Calculated properties

Calculations on an N atom (bonded to 1 H at 1.01 Å, 1 Al at 1.91 Å and 2 Ga at 1.96 to 1.97 Å; bonded to the added H; 6.1 Å into the Al0.25Ga0.75N from the interface at the N face (000-1) of Al0.25Ga0.75N) at interstitial H (charge +1; 5.1 Å into the Al0.25Ga0.75N from the interface at the N face (000-1) of Al0.25Ga0.75N) in a stack of Si3N4 on the polar faces of Al0.25Ga0.75N with HSE06 (remark: one small model of the interface) yield a net charge on N from ground-state IAO population analysis of -0.84 e.